Computed values

| Compound | Case | Theory | Remark | C_Q (e²qQ/h) of ⁶⁷Zn [MHz] | ηQ |
|---|---|---|---|---|---|
| amorphous InGaZnO4 | Zn atom (neighbours O at 1.99, 2.02 and 2.16 Å; H at 1.72 and 1.96 Å; nearest metal In at 2.87 Å; 1.72 Å from the defect) at an O vacancy holding two H (charge 0; as two H on metals; the missing O was bonded to 3 In and 1 Zn; nearest metals In at 1.8 Å, Zn at 2.0 Å, In at 2.2 Å, In at 2.6 Å and Ga at 3.5 Å) | HSE06 on r²SCAN geometries | such values missed their lab check; a learned potential made the glass; includes a lasting rearrangement of the glass | 34.3 | 0.57 |